formula & system & theory & average Z*$_{Born}$(Pr) [e] & average Z*$_{Born}$(Zr) [e] & average Z*$_{Born}$(O) [e] \\
\hline
P21/c monoclinic phase of ZrO$_2$ with Pr dopants at 6.25% of cation sites and charge-neutralizing O vacancies at 1.56% of sites & fully relaxed, single Zr$_{30}$Pr$_2$O$_{63}$ SQS & r2SCAN+rVV10 & 4.19 & 5.28 & -2.65 \\